r2SCAN+D3(BJ) gives the magnesium sulfide MgS (space group R3m, rhombohedral) (remark: doubtful: it includes the strain energy of another functional's geometry) an energy relative to the P42/mnm structure of -31.93 meV/atom.